Calculated properties

compound, space group, theory, result
trigonal SnTe₂, "P3̄m1, #164", r²SCAN, ratio of the second-largest to the largest principal plasma energy 0.84; flat-surface absorptance averaged over the solar spectrum 25 %; localised surface plasmon Q factor (−ε_1/ε_2) for 1550 nm light 0.02; reflectance at 1550 nm 67 %; variation of reflectance R with polarisation at 1550 nm 7 points
tetragonal Zr₅Te₄, "I4/m, #87", r²SCAN, ratio of the second-largest to the largest principal plasma energy 1; flat-surface absorptance averaged over the solar spectrum 50 %; visible light transmission (VLT) at 200 nm film thickness 0.00 %; localised surface plasmon Q factor (−ε_1/ε_2) for 555 nm light 0.00; reflectance at 555 nm 41 %; variation of reflectance R with polarisation at 555 nm 20 points
trigonal W₂C, "P3̄1m, #162", r²SCAN, ratio of the second-largest to the largest principal plasma energy 0.97; flat-surface absorptance averaged over the solar spectrum 39 %; visible light transmission (VLT) at 200 nm film thickness 0.00 %; localised surface plasmon Q factor (−ε_1/ε_2) for 555 nm light 0.00; reflectance at 555 nm 51 %; variation of reflectance R with polarisation at 555 nm 5 points
rhombohedral SnSb₃, "R3̄m, #166", r2SCAN+rVV10, ratio of the second-largest to the largest principal plasma energy 0.91; flat-surface absorptance averaged over the solar spectrum 28 %; visible light transmission (VLT) at 10 nm film thickness 9 %; localised surface plasmon Q factor (−ε_1/ε_2) for 532 nm light 0.81; reflectance at 532 nm 77 %; variation of reflectance R with polarisation at 532 nm 3 points
Sc2In2S, R-3m, r²SCAN, ratio of the second-largest to the largest principal plasma energy 1; flat-surface absorptance averaged over the solar spectrum 41 %; visible light transmission (VLT) at 10 nm film thickness 31 %; localised surface plasmon Q factor (−ε_1/ε_2) for 633 nm light 0.31; reflectance at 633 nm 58 %; variation of reflectance R with polarisation at 633 nm 9 points
orthorhombic Y₃Ge₇, "Cmmm, #65", r²SCAN, ratio of the second-largest to the largest principal plasma energy 0.92; flat-surface absorptance averaged over the solar spectrum 33 %; visible light transmission (VLT) at 10 nm film thickness 21.2 %; localised surface plasmon Q factor (−ε_1/ε_2) for 555 nm light 0.36; reflectance at 555 nm 62 %; variation of reflectance R with polarisation at 555 nm 13 points
Y4TeS2, R-3m, r2SCAN+rVV10, ratio of the second-largest to the largest principal plasma energy 1; flat-surface absorptance averaged over the solar spectrum 48 %; visible light transmission (VLT) at 10 nm film thickness 36 %; localised surface plasmon Q factor (−ε_1/ε_2) for 633 nm light 0.00; reflectance at 633 nm 50 %; variation of reflectance R with polarisation at 633 nm 6 points
Pt5Te4, P21/c, r²SCAN, ratio of the second-largest to the largest principal plasma energy 0.98; flat-surface absorptance averaged over the solar spectrum 41 %; visible light transmission (VLT) at 10 nm film thickness 25 %; localised surface plasmon Q factor (−ε_1/ε_2) for 633 nm light 0.17; reflectance at 633 nm 58 %; variation of reflectance R with polarisation at 633 nm 5 points
orthorhombic ScIrSi, "Pnma, #62", r2SCAN+rVV10, ratio of the second-largest to the largest principal plasma energy 1; flat-surface absorptance averaged over the solar spectrum 53 %; visible light transmission (VLT) at 10 nm film thickness 25 %; localised surface plasmon Q factor (−ε_1/ε_2) for 633 nm light 0.00; reflectance at 633 nm 45 %; variation of reflectance R with polarisation at 633 nm 5 points
MAB phase Mn2AlB2, Cmmm, r²SCAN, ratio of the second-largest to the largest principal plasma energy 0.95; flat-surface absorptance averaged over the solar spectrum 48 %; visible light transmission (VLT) at 200 nm film thickness 0.00 %; localised surface plasmon Q factor (−ε_1/ε_2) for 555 nm light 0.00; reflectance at 555 nm 44 %; variation of reflectance R with polarisation at 555 nm 9 points
Mn5Ge, Cmmm, r²SCAN, ratio of the second-largest to the largest principal plasma energy 0.95; flat-surface absorptance averaged over the solar spectrum 45 %; visible light transmission (VLT) at 10 nm film thickness 25.1 %; localised surface plasmon Q factor (−ε_1/ε_2) for 555 nm light 0.00; reflectance at 555 nm 49 %; variation of reflectance R with polarisation at 555 nm 4 points
tetragonal Zr₃TaN₂, "P4/nmm, #129", r²SCAN, ratio of the second-largest to the largest principal plasma energy 1; flat-surface absorptance averaged over the solar spectrum 40 %; visible light transmission (VLT) at 10 nm film thickness 31 %; localised surface plasmon Q factor (−ε_1/ε_2) for 633 nm light 0.31; reflectance at 633 nm 56 %; variation of reflectance R with polarisation at 633 nm 2 points